- NaSr3RuO6 (space group R-3c), double counting: following, bands: r2scan, kelvin: 600: r²SCAN+DMFT at 600 K magnetic-ion contribution to the states at the poorer edge of the DMFT gap (0 if there is no gap or a wide band sets it) 50 %
- Nb5Pd (space group Cmmm): r²SCAN+DMFT at 600 K with a fixed double counting magnetic-ion contribution to the states at the poorer edge of the DMFT gap (0 if there is no gap or a wide band sets it) 0.00 %